First-principles data

Formula	Space group	Theory	Remark	Result
BAs(110)/BeO$_2$H$_2$(001) junction	-	r²SCAN+rVV10	-	interface separation energy 1.03 J/m^2; shortest interatomic distance across the interface 1.52 Å; interface dipole Δ 1.77 eV
P63/mmc BN(0001) on P-3m1 BaMg2As2(10-11)	-	r²SCAN+rVV10 with HSE06 band edges	-	valence-band offset (BN minus BaMg$_2$As$_2$) -3.46 eV; conduction-band offset (BN minus BaMg$_2$As$_2$) 0.484 eV
WTe$_3$O$_{12}$	R-3c, #167	r²SCAN+rVV10	-	rigidity modulus 116 GPa; Young's modulus 255 GPa
W(110) on HfO2(001) (tetragonal zirconia structure)	-	r²SCAN+rVV10 with HSE06 band edges	-	electron barrier height 2.10 eV
cubic La(100) on top of KMgF$_3$(100)	-	r²SCAN+rVV10 with HSE06 band edges	this method failed a lab check: a barrier's change between two metals on one substrate	electron barrier height 2.00 eV; hole barrier height 7.80 eV
single-layer SnSe/TiC(100)	-	r²SCAN+rVV10 with HSE06 band edges	this method failed a lab check: a barrier's change between two contacts, against spectra	electron barrier height 0.909 eV; hole barrier height 0.637 eV
amorphous Al$_{0.9}$Y$_{0.1}$O$_{1.09}$N$_{0.27}$ deposited on 4H-SiC	-	DFT-r2SCAN	a learned potential made the glass	volumetric mass density of the gate dielectric 3.22 g/cm3; optical permittivity of the dielectric 3.10
Ti$_6$SnO	P6$_3$/m, #176	DFT-r2SCAN	the magnetic order is undecided	magnetization M 0.1 μ_B/atom